r2SCAN on HSE06 geometries run on HfO2 [Pca2_1], lutetium substitutional on hafnium (Lu_Hf), charge +1, spin 1, about C1 symmetry, nucleus: O with 2 Hf at 2.12 to 2.16 Å, 1 Lu at 2.35 Å and 1 O at 2.36 Å, with the most spin (remark: a lower, rearranged state exists; the electron may be partly the host's own; in a test radical the isotropic part was over 25% off the all-electron value) finished: isotropic ¹⁷O hyperfine coupling a = -38.0 MHz, axial ¹⁷O hyperfine coupling b (A∥ = a + 2b) = -42.9 MHz
DD-PBE0 on HSE06 geometries run on monoclinic O2Zr, scandium–hydrogen defect pair (Sc_Zr–H_i), charge -1, spin 1/2, about C1 symmetry, nucleus: O with 4 Zr at 2.14 to 2.29 Å, 2.21 Å from the atom with the most spin (remark: this charge is never the stable one) finished: isotropic ¹⁷O hyperfine coupling a = 0.91 MHz, axial ¹⁷O hyperfine coupling b (A∥ = a + 2b) = -6.16 MHz, quadrupole coupling eQVzz/h of ¹⁷O = -0.44 MHz, net spin on the atom (in its Voronoi cell) = 0.066 electrons
HSE06 hybrid DFT run on α-Al2O3 [R-3c], manganese substitutional on aluminum (Mn_Al), charge -1, spin 5/2, about C3 symmetry, nucleus: O with 3 Al at 1.81 to 1.93 Å and 1 Mn at 2.21 Å, 2.21 Å from the atom with the most spin, mean of 3 alike finished: isotropic ¹⁷O hyperfine coupling a = -8.49 MHz, axial ¹⁷O hyperfine coupling b (A∥ = a + 2b) = -1.65 MHz, quadrupole coupling eQVzz/h of ¹⁷O = 2.69 MHz, field-gradient asymmetry η = 0.68, net spin on the atom (in its Voronoi cell) = 0.050 electrons, net s spin on the atom (in its PAW sphere) = 0.005 electrons